Simulation summary

| Crystal | System | Theory | Remark | Si-Si separation at the saddle point (bond formed in the reaction) [Å] | dTS(H–Ge) of the bond formed in the reaction [Å] | Si–H separation at the saddle point for the bond that breaks [Å] | Lower bound on the imaginary frequency along the reaction coordinate at the transition state [cm-1] |
|---|---|---|---|---|---|---|---|
| Si0.5Ge0.5(100)-(2×1), with one Cl on each dimer atom | reaction Si3H8 → SiH(SiH3)2* + H*, 1.22 nm² cell | r2SCAN+rVV10 | one random arrangement of the alloy | 2.67 | 2.12 | 1.81 | 750 |